- AlS4ScZn (Imma): r2SCAN shifted to the HSE06 gap refractive index at 589 nm (along a) 2.65, refractive index at 589 nm (along b) 2.63, refractive index at 589 nm (along c) 2.59
- AsScV (Pnma): r2SCAN shear modulus 81.1 GPa, Young's modulus 197 GPa, Poisson ratio 0.22, density 5.70 g/cm³, hydrostatic bulk modulus 115 GPa, universal anisotropy index 0.61